{"compound": "CuRuScMg", "space_group": "F-43m", "method": "r2SCAN meta-GGA", "resistivity ρ at 300 K [micro-ohm cm]": 12.8}
{"compound": "LiLuOS", "space_group": "P4/nmm", "method": "DFT (PBEsol)", "single-crystal elastic constant C33 [GPa]": 121.2, "single-crystal elastic constant C44 [GPa]": 17.42, "isotropic Poisson ratio (VRH)": 0.300, "speed of sound (longitudinal, polycrystalline) [km/s]": 4.421, "polycrystalline transverse sound velocity [km/s]": 2.362, "θD^el [K]": 320.9}
{"compound": "HfNi2Si2", "space_group": "I4/mmm", "system": "at 10 GPa", "method": "r²SCAN+rVV10", "volume per atom [A^3/atom]": 12.6}
{"compound": "Ra2NaO6Cl", "space_group": "Fm-3m", "method": "TM", "electron effective mass [m0]": 0.42}
{"compound": "AlLaOTe2", "space_group": "Pca21", "method": "r2SCAN meta-GGA", "E_form [eV atom⁻¹]": -1.86}
{"compound": "AuAgK6O2", "space_group": "P-6m2", "method": "r²SCAN50", "theoretical Eg [eV]": 4.09}
{"compound": "PbSn2Ta9", "space_group": "C2/m", "system": "ε_biax = -3.6% in the (100) plane", "method": "DFT (PBEsol)", "remark": "doubtful", "mean nearest-neighbour (NN) spacing [Å]": 2.901}
{"compound": "GaZrSc2C", "space_group": "P4/mmm", "method": "WC", "electronic DOS in a window of about ±0.4 eV centered on the Fermi energy [states/eV per atom]": 0.405}
{"compound": "NaBrF2", "space_group": "P63/mmc", "system": "uniaxially strained by -1% along [0001]", "method": "DD-r²SCANH", "theoretical Eg (direct) [eV]": 5.744}
{"compound": "NbTa2LiO8", "space_group": "Cm", "method": "r²SCAN+D3(BJ)-ATM", "remark": "doubtful: it includes the strain energy of another functional's geometry", "mixing energy relative to LiNb3O8 and LiTa3O8 in the Cm structure [meV per atom]": 8.647}
{"compound": "Mo2AlRh", "space_group": "Pmm2", "method": "DFT (PBEsol)", "volume per atom [A^3/atom]": 14.6}
{"compound": "ZrPtNiZn", "space_group": "I-4m2", "method": "PBEsol+SOC", "electronic DOS in a window of about ±0.2 eV centered on the Fermi energy [states/eV per atom]": 0.643}